DFT results

- CdGeN2 in R3m, with the lattice vectors of ZnGeN2: PBEsol mean NN distance 1.842 Å, avg. NN distance at the Cd site (4 neighbors) 2.059 Å
- delta-HfN, +3% biaxial strain parallel to (001), zero out-of-plane strain: PBEsol mean NN distance 2.251 Å, minimum first-shell coordination distance d_min of N 2.251 Å, longest N bond length in the first coordination shell 2.318 Å
- marcasite FeS2, uniaxially strained by +3% along [001], zero transverse strain: PBEsol mean NN distance 2.200 Å, minimum first-shell coordination distance d_min of Fe 2.200 Å, longest Fe bond length in the first coordination shell 2.243 Å
- alpha-Sn in Fd-3m, +1.6% biaxial strain in the (110) plane, other dimensions held: r2SCAN mean NN distance 2.869 Å, minimum first-shell coordination distance d_min of Sn 2.869 Å, longest Sn bond length in the first coordination shell 2.880 Å
- B2NP in Amm2, -4.5% uniaxial strain along [100], other dimensions held: PBE+D3(BJ) mean NN distance 1.534 Å, minimum first-shell coordination distance d_min of P 1.813 Å, longest P bond length in the first coordination shell 2.000 Å
- CaGaSnH in P3m1, on the lattice of CaGaGeH: PBEsol mean NN distance 2.071 Å, avg. NN distance at the Sn site (3 neighbors) 2.524 Å
- YAs in Fm-3m, with the lattice vectors of ScAs: PBEsol mean NN distance 2.705 Å, avg. NN distance at the Y site (6 neighbors) 2.705 Å
- InAlN2 in R-3m, sheared by +3.38% between the [1-100] and [0001] axes: PBEsol mean NN distance 2.110 Å, minimum first-shell coordination distance d_min of N 2.067 Å, longest N bond length in the first coordination shell 2.306 Å
- ZnS in F-43m, with the lattice vectors of ZnSe: PBEsol mean NN distance 2.443 Å, avg. NN distance at the S site (4 neighbors) 2.443 Å
- AgAuSn in R3m, with the lattice vectors of AgInSn: r2SCAN mean NN distance 2.923 Å, avg. NN distance at the Au site (12 neighbors) 3.157 Å
- δ-TiH2 in Fm-3m, +2% biaxial strain in the (001) plane, other dimensions held: r2SCAN mean NN distance 1.933 Å, minimum first-shell coordination distance d_min of H 1.933 Å, longest H bond length in the first coordination shell 1.933 Å
- TaMo in P4/nmm, with the lattice vectors of WMo: PBEsol mean NN distance 2.700 Å, avg. NN distance at the Ta site (8 neighbors) 2.743 Å
- rock-salt ScSb in Fm-3m, +1% biaxial strain in the (110) plane, other dimensions held: PBEsol mean NN distance 2.916 Å, minimum first-shell coordination distance d_min of Sc 2.916 Å, longest Sc bond length in the first coordination shell 2.931 Å
- Pb3NBi in Pm-3m, with the lattice vectors of Ca3NBi: PBEsol mean NN distance 2.626 Å, avg. NN distance at the Pb site (2 neighbors) 2.425 Å
- zinc-blende GaSb, +2.4% biaxial strain parallel to (001), zero out-of-plane strain: PBEsol mean NN distance 2.689 Å, minimum first-shell coordination distance d_min of Sb 2.689 Å, longest Sb bond length in the first coordination shell 2.689 Å
- BePd in Pm-3m, on the lattice of BeNi: PBEsol mean NN distance 2.237 Å, avg. NN distance at the Pd site (8 neighbors) 2.237 Å
- AgAl3 in P63/mmc, with the lattice vectors of IrAl3: r2SCAN mean NN distance 2.501 Å, avg. NN distance at the Ag site (11 neighbors) 2.663 Å
- zinc-blende BP in F-43m, uniaxially strained by +1% along [111], zero transverse strain: PBEsol mean NN distance 1.962 Å, minimum first-shell coordination distance d_min of B 1.962 Å, longest B bond length in the first coordination shell 1.973 Å
- B2AsSb in P-4m2, +3.6% biaxial strain parallel to (001), zero out-of-plane strain: PBEsol mean NN distance 2.193 Å, minimum first-shell coordination distance d_min of B 2.166 Å, longest B bond length in the first coordination shell 2.273 Å
- Ti2NbCN2 in I4mm, with the lattice vectors of Zr2NbCN2: r2SCAN mean NN distance 2.165 Å, avg. NN distance at the Ti site (6 neighbors) 2.280 Å
- Sc2Si in P63/mmc, on the lattice of Sc2Al: PBEsol mean NN distance 2.881 Å, avg. NN distance at the Si site (11 neighbors) 3.056 Å
- LaSe in Fm-3m, on the lattice of LaS: PBEsol mean NN distance 2.903 Å, avg. NN distance at the Se site (6 neighbors) 2.903 Å
- BeZnS2 in P3m1, uniaxially strained by +2% along [0001], zero transverse strain: PBEsol mean NN distance 2.174 Å, minimum first-shell coordination distance d_min of Zn 2.283 Å, longest Zn bond length in the first coordination shell 2.331 Å
- AgCd in Pm-3m, +2.4% uniaxial strain along [111], other dimensions held: r2SCAN mean NN distance 2.904 Å, minimum first-shell coordination distance d_min of Ag 2.904 Å, longest Ag bond length in the first coordination shell 2.965 Å